Calculated properties

r2SCAN predicts that Na₂Pd₂Sb [C2/c] has a plasma energy ħω_p (r2SCAN) of 2.67 eV, an electrical resistivity of a square nanowire 8 nm wide at room temperature (r2SCAN) of 65.3 μΩ·cm, a phonon-limited resistivity at 77 K from the Ziman formula (r2SCAN) of 6.08 μΩ·cm, a Drude mean free time of electrons at room temperature from the r2SCAN functional of 23.1 fs, a temperature coefficient of the phonon-limited resistivity at room temperature in r2SCAN of 0.346 % per K and a maximum-to-minimum directional resistivity ratio of 3.24.

r2SCAN predicts that Sc5AsSe5 [C2/m] has a plasma energy ħω_p (r2SCAN) of 3.46 eV, an electrical resistivity of a square nanowire 8 nm wide at room temperature (r2SCAN) of 39.3 μΩ·cm, a phonon-limited resistivity at 77 K from the Ziman formula (r2SCAN) of 3.37 μΩ·cm, a Drude mean free time of electrons at room temperature from the r2SCAN functional of 14.4 fs, a temperature coefficient of the phonon-limited resistivity at room temperature in r2SCAN of 0.378 % per K and a ratio of the largest to the smallest principal resistivity calculated with r2SCAN of 1.43.

r2SCAN gives C₄Nb₄Ta [I4/m] a plasma energy ħω_p (r2SCAN) of 4.01 eV, an electrical resistivity of a square nanowire 8 nm wide at room temperature (r2SCAN) of 43.9 μΩ·cm, a phonon-limited resistivity at 77 K from the Ziman formula (r2SCAN) of 3.55 μΩ·cm, a Drude mean free time of electrons at room temperature from the r2SCAN functional of 8.6 fs, a temperature coefficient of the phonon-limited resistivity at room temperature in r2SCAN of 0.442 % per K and a ratio of the largest to the smallest principal resistivity calculated with r2SCAN of 1.27.

r2SCAN gives GaNTi₃ [Cmcm] a plasma energy ħω_p (r2SCAN) of 3.73 eV, an electrical resistivity of a square nanowire 8 nm wide at room temperature (r2SCAN) of 20.6 μΩ·cm, a phonon-limited resistivity at 77 K from the Ziman formula (r2SCAN) of 2.73 μΩ·cm, a Drude mean free time of electrons at room temperature from the r2SCAN functional of 11.7 fs, a phonon-limited temperature coefficient of resistivity α (300 K) of 0.410 % per K and a ratio of the largest to the smallest principal resistivity calculated with r2SCAN of 6.72.

r2SCAN gives monoclinic C₅V₆ [C2/m] a plasma energy ħω_p (r2SCAN) of 3.25 eV, an electrical resistivity of a square nanowire 8 nm wide at room temperature (r2SCAN) of 38.7 μΩ·cm, a phonon-limited resistivity at 77 K from the Ziman formula (r2SCAN) of 1.42 μΩ·cm, a Drude mean free time of electrons at room temperature from the r2SCAN functional of 15.2 fs, a temperature coefficient of the phonon-limited resistivity at room temperature in r2SCAN of 0.493 % per K and a maximum-to-minimum directional resistivity ratio of 1.40.

r2SCAN gives HfPb₄Pd₁₅ [P4/mmm] a plasma energy ħω_p (r2SCAN) of 2.01 eV, an electrical resistivity of a square nanowire 8 nm wide at room temperature (r2SCAN) of 85.4 μΩ·cm, a phonon-limited resistivity at 77 K from the Ziman formula (r2SCAN) of 8.64 μΩ·cm, a Drude mean free time of electrons at room temperature from the r2SCAN functional of 28.2 fs, a phonon-limited temperature coefficient of resistivity α (300 K) of 0.346 % per K and a ratio of the largest to the smallest principal resistivity calculated with r2SCAN of 1.94.

r2SCAN gives Ca4Cu [C2/m] a plasma energy ħω_p (r2SCAN) of 3.13 eV, an electrical resistivity of a square nanowire 8 nm wide at room temperature (r2SCAN) of 44.2 μΩ·cm, a phonon-limited electrical resistivity at 77 K from the Ziman formula of 4.51 μΩ·cm, a Drude mean free time of electrons at room temperature from the r2SCAN functional of 22.7 fs, a temperature coefficient of the phonon-limited resistivity at room temperature in r2SCAN of 0.345 % per K and a ratio of the largest to the smallest principal resistivity calculated with r2SCAN of 1.25.

r2SCAN predicts that Ge₂Nb₃ [P4/mbm] has a plasma energy ħω_p (r2SCAN) of 3.70 eV, an electrical resistivity of a square nanowire 8 nm wide at room temperature (r2SCAN) of 65.4 μΩ·cm, a phonon-limited resistivity at 77 K from the Ziman formula (r2SCAN) of 10.24 μΩ·cm, an electron mean free time in the Drude model at room temperature of 5.54 fs, a temperature coefficient of the phonon-limited resistivity at room temperature in r2SCAN of 0.361 % per K and a ratio of the largest to the smallest principal resistivity calculated with r2SCAN of 2.53.